Simulation summary

clean β-Si$_{3}$N$_{4}$(0001) slab, surface Si atom (bonded to 3 N, and to F of the adsorbate; 0.4 Å below the adsorbate-free surface's top heavy atom) beside intact adsorbed octafluorocyclobutane, adsorbed at an areal density of 0.67/nm² by r2SCAN ΔSCF on r2SCAN+rVV10 geometries (remark: its lab check passed, but had no case like this; the surface is metastable, as it has a lower form; at best metastable, as a reacted form is lower) → E$_{B}$(Si 2p3/2) (adsorbate-free surface E$_{vac}$ = 0, calibrated to one experimental line) 107.57 eV, E$_{B}$(Si 2p3/2) − E$_{B}$(substrate Si 2p3/2) 0.76 eV, Si 2p3/2 BE shift from the substrate line (initial-state part only) 0.70 eV, Si 2p3/2 final-state shift vs. the substrate line 0.06 eV
clean C54-TiSi$_{2}$(001) slab, surface Si atom (bonded to Si and 4 Ti, and to Ta of the adsorbate; 0.1 Å below the adsorbate-free surface's top heavy atom; one of 2 alike) beside reacted TaF5 (split into F4Ta (on Si and Ti) and F (on Ti)), adsorbed at an areal density of 0.64/nm² by r2SCAN ΔSCF on r2SCAN+rVV10 geometries (remark: its lab check passed, but had no case like this; the thin slab distorts; the surface is metastable, as it has a lower form; other products may be lower) → E$_{B}$(Si 2p3/2) (E$_{F}$ = 0, calibrated to one experimental line) 98.91 eV, E$_{B}$(Si 2p3/2) − E$_{B}$(substrate Si 2p3/2) -0.06 eV, Si 2p3/2 BE shift from the substrate line (initial-state part only) -0.04 eV, Si 2p3/2 final-state shift vs. the substrate line -0.02 eV
4H-SiC(000$\bar{1}$) slab with one H atom bonded to each top-layer C atom, surface Si atom (bonded to 3 C, and to O of the adsorbate; 0.5 Å below the adsorbate-free surface's top heavy atom) beside adsorbed atomic O, adsorbed at an areal density of 1.02/nm² by PBEsol ΔSCF on r2SCAN+rVV10 geometries (remark: at best metastable, as a reacted form is lower; a bond of the surface opens) → E$_{B}$(Si 2p3/2) (adsorbate-free surface E$_{vac}$ = 0, calibrated to one experimental line) 103.88 eV, E$_{B}$(Si 2p3/2) − E$_{B}$(substrate Si 2p3/2) 0.44 eV
bare (110) face of InP, Si atom (in Cl3Si; bonded to 3 Cl, and to P of the surface) of reacted SiCl4 (split into Cl3Si (on P) and Cl (on In)), adsorbed at an areal density of 0.68/nm² by HSE06 ΔSCF on r2SCAN+rVV10 geometries (remark: its lab check passed, but had no case like this; other products may be lower) → E$_{B}$(Si 2p3/2) (adsorbate-free surface E$_{vac}$ = 0, calibrated to one experimental line) 107.99 eV
hydroxyl-terminated wurtzite ZnO(0001) with bridging OH at a surface density of 5.6 nm⁻², Si atom (in ClH2Si; bonded to 2 H and Cl, and to O of the surface) of reacted SiH2Cl2 (split into ClH2Si (on O) and Cl (on Zn)), adsorbed at an areal density of 0.92/nm² by r2SCAN ΔSCF on r2SCAN+rVV10 geometries (remark: its lab check passed, but had no case like this; the slab has an unscreened polarization field; the slab's own field lowers the top's lines by roughly 0.2 eV against the substrate's; other products may be lower) → E$_{B}$(Si 2p3/2) (adsorbate-free surface E$_{vac}$ = 0, calibrated to one experimental line) 105.00 eV
Si0.5Ge0.5(100), with OH on each dimer's Si and H on its Ge, on alternate sides of the row, Si atom (in Cl3Si; bonded to 3 Cl, and to O of the surface) of reacted SiHCl3 (split into Cl3HOSi (with OH from the slab, with no bond to the surface) and H (on Si)), coverage 0.82 per nm² by r2SCAN ΔSCF on r2SCAN+rVV10 geometries (remark: its lab check passed, but had no case like this; one random arrangement of the alloy; other products may be lower) → E$_{B}$(Si 2p3/2) (adsorbate-free surface E$_{vac}$ = 0, calibrated to one experimental line) 108.19 eV, E$_{B}$(Si 2p3/2) − E$_{B}$(substrate Si 2p3/2) 4.55 eV, Si 2p3/2 BE shift from the substrate line (initial-state part only) 2.48 eV, Si 2p3/2 final-state shift vs. the substrate line 2.07 eV
clean NiSi(010) slab (Miller indices referred to the Pnma cell with b shortest), surface Si atom (bonded to 4 Ni and Si, and to N of the adsorbate; 0.2 Å above the adsorbate-free surface's top heavy atom) beside intact adsorbed Ta(NMe2)5, adsorbed at an areal density of 0.44/nm² by r2SCAN ΔSCF on r2SCAN+rVV10 geometries (remark: its lab check passed, but had no case like this; the thin slab distorts; the surface is metastable, as it has a lower form; at best metastable, as a reacted form is lower) → E$_{B}$(Si 2p3/2) (E$_{F}$ = 0, calibrated to one experimental line) 99.93 eV, E$_{B}$(Si 2p3/2) − E$_{B}$(substrate Si 2p3/2) 0.37 eV, Si 2p3/2 BE shift from the substrate line (initial-state part only) 0.34 eV, Si 2p3/2 final-state shift vs. the substrate line 0.03 eV
AlN(10$\bar{1}$0) surface with every topmost Al capped by one OH and every topmost N by one H, Si atom (in SiH3; bonded to 3 H, and to O of the surface) of the adsorbed product of the step O-H* + SiH3(NiPr2) → O-SiH3* + HNiPr2, adsorbed at an areal density of 1.08/nm² by HSE06 ΔSCF on r2SCAN+rVV10 geometries (remark: its lab check passed, but had no case like this; the surface is metastable, as it has a lower form; the product may have lower forms) → E$_{B}$(Si 2p3/2) (adsorbate-free surface E$_{vac}$ = 0, calibrated to one experimental line) 106.16 eV